Simulation summary

Formula	Space group	System	Functional	Remark	Base-10 logarithm of the mass-action constant for pair formation at 100 °C (dilute solution, concentrations per host atom)	Base-10 logarithm of the mass-action constant for pair formation at 400 °C (dilute solution, concentrations per host atom)
Mo	No. 229	substitutional-interstitial Al-B pair (Al on the Mo site), 108 atoms in the defect-free supercell	RPBE on rescaled r2SCAN geometries	not checked against measurements; too high if a lone guest has a lower form; the interaction reaches far, so further shells and periodic images may matter; only an order of magnitude, with no vibrational entropy	4.8	2.9